Task: estimate the HSE06 on r²SCAN geometries result for a Zn atom (with a share of the trapped electrons; neighbours O at 2.01, 2.07 and 2.09 Å; nearest metal Zn at 2.61 Å; 1.6 Å from the defect) at an O vacancy (charge 0; the missing O was bonded to 4 Zn; nearest metals Zn at 1.6 Å, Zn at 1.7 Å, Zn at 1.8 Å, Zn at 2.0 Å and Zn at 3.4 Å) in indium zinc oxide (amorphous, 1 In per 5 Zn) (remark: such values missed their lab check; a learned potential made the glass).
Answer: zinc-67 quadrupolar coupling C_Q -12.7 MHz and asymmetry parameter η of the electric field gradient tensor 0.21